Computed values

TaNbO5 (space group Cm, monoclinic) / HSE06@PBE / calculated E_gap: 4.0 eV
InS (space group P63/mmc) / HSEsol / calculated E_gap: 1.6 eV; vs lab value: InS (orthorhombic, Pnnm): band gap 1.9 eV